Task: estimate the DFT (r2SCAN) result for F_O in a-InGaZnO4 (oxygen site, original nearest neighbors: Ga 1.82 Å, In 2.10 Å, In 2.11 Å) (remark: a learned potential made the glass; not checked against measurements; one site in one model).
Answer: O vacancy filling energy relative to ½F2 (q = 0 empty, q = +1 filled, EF at the CBM, negative if exothermic) -5.09 eV and O vacancy filling energy relative to ½F2 (q = +2 empty, q = +1 filled, EF at the CBM, negative if exothermic) -4.84 eV